HSE06 hybrid DFT gives LiCuCdSiSe4 (space group I-4) a computed Eg^dir of 2.15 eV and a computed E_gap with SO coupling of 2.07 eV.
r2SCAN meta-GGA predicts that TiFe5Si2 (titanium iron silicide) (space group R-3m) has an E_f of -0.32 eV/atom.
r2SCAN+U+rVV10 predicts that Cu2Ti5O12 (space group P-1) has a bulk modulus B0 of 168 GPa.
r2SCAN meta-GGA predicts that BeSnP2 (space group I-42d) has a net spin moment of 0.00 μB/atom.
r2SCAN+rVV10 predicts that Zr2O3Te (space group Pcca) has a shear modulus μ of 50 GPa and a modulus of elasticity in tension of 123 GPa.
r2SCAN meta-GGA gives TiTa2S6 (space group P63/mcm) a shear modulus μ of 24 GPa and a modulus of elasticity in tension of 60 GPa.
a fit to the RPA's screening (on r2SCAN's bands) predicts that LuCuSe2 (lutetium copper selenide) (space group Pnma) has a screening wave vector of 1.28 Å⁻¹.
HSE06 hybrid DFT predicts that CaY2O4 (calcium yttrium oxide) (space group Fd-3m) has a computed Eg^dir of 5.92 eV.
HSE06 hybrid DFT gives Sr23SiO24 (space group Cm) a computed electronic band gap of 2.28 eV.
r2SCAN, quasi-harmonic to first order predicts that NbCuSi (niobium copper silicide) (space group P4/nmm) has a r²SCAN linear thermal expansion coefficient αc at 300 K of 9.7 10⁻⁶/K.
r2SCAN meta-GGA gives the neutral O vacancy (VO) in KSr3Ir2Ta2O12 (space group P42/n) (O-rich) an E_form of 4.37 eV.
r2SCAN meta-GGA predicts that a He interstitial defect (He_{i}) in Hf(CN2)2 (space group P21/c) has a change in total magnetic moment of the cell on adding one He atom of 0.00 μ_B.
r2SCAN meta-GGA predicts that Fe2ReSi (iron rhenium silicide) (space group I4/mmm) has a maximum local magnetic moment of 2.12 μ_B, a saturation magnetisation μ_0M_s of 0.00 T, an absolute DOS spin polarization at EF of 0.00 % and an energy advantage of parallel spin alignment over the best alternative arrangement of -70.5 meV per magnetic atom.
r2SCAN meta-GGA gives Mo2GaAlGe2 (molybdenum gallium aluminum germanide) (space group C2) a shear modulus μ of 105 GPa and a modulus of elasticity in tension of 263 GPa.
DD-r2SCANH with spin-orbit coupling gives LuAu3O6 (lutetium gold oxide) (space group P-3m1) a computed electronic band gap of 3.32 eV.
HSE06 hybrid DFT gives Li3VSe4 (space group I-42m) a computed Eg^dir of 2.32 eV and a computed E_gap with SO coupling of 2.04 eV.
HSE06+D3 predicts that InPSe2S2 (space group C2) has a computed Eg^dir of 3.09 eV, a computed E_gap with SO coupling of 2.67 eV, a density ρ of 4.11 g cm⁻³ and an energy relative to competing phases of 27 meV per atom.
r2SCANh gives LiCuAl2S4 (space group I-4) a net spin moment of 0.00 μB/atom.
r2SCAN meta-GGA predicts that Zr2Co3Sn2 intermetallic (space group Pn-3m) has a shear modulus μ of 76 GPa and a modulus of elasticity in tension of 193 GPa.
r2SCAN+rVV10 gives PbAu7TcSb7F48 (space group P-1) a density ρ of 6.08 g cm⁻³ and a cohesive energy of 3.58 eV/atom.
r2SCAN meta-GGA predicts that the (001) surface of Bi2CoIrSe2 (bismuth cobalt iridium selenide) (space group P212121) (remark: on (001), with the saddle 0.48 eV below the gas) has a dissociative adsorption barrier of gas-phase H2 (r2SCAN) of 0 eV.
r2SCAN meta-GGA predicts that BaAcSiO3N (space group Pnma) has a cell volume per atom of 15.2 A^3/atom.
r2SCAN meta-GGA predicts that BiMgTe (bismuth magnesium telluride) (space group R-3m) has an E_f of -0.62 eV/atom.
r2SCAN meta-GGA gives Zr5Os4 intermetallic (space group I-43m) a bulk modulus B0 of 191 GPa.
HSE06 hybrid DFT predicts that YCu2ScTe2Se2 (space group R3m) has a cell volume per atom of 25.4 A^3/atom.
HSE06 hybrid DFT predicts that Cs12Ag5BiCuV5Te20Se4 (space group F222) has a computed electronic band gap of 0.77 eV.
r2SCAN meta-GGA predicts that Cu2BeSiTe3Se (space group P1) has an E_f of -0.27 eV/atom.
r2SCAN meta-GGA predicts that Ti20Ga9Sn6 (space group P63/mcm) has a shear modulus μ of 83 GPa and a modulus of elasticity in tension of 202 GPa.
r2SCAN meta-GGA gives the (10-11) surface of Zr2CrAl3 intermetallic (space group R-3m) a surface energy σ of 1.74 J/m2.
r2SCAN+rVV10 predicts that Zn3BeTe4 (zinc beryllium telluride) (space group P21/m) has an E_f of -0.45 eV/atom.
r2SCAN meta-GGA gives ScTaW2C4 (scandium tantalum tungsten carbide) (space group R-3m) an E_f of -0.36 eV/atom.
r2SCAN meta-GGA gives the (103) surface of CaGdPt2 intermetallic (space group P4/mmm) a surface energy σ of 1.11 J/m2.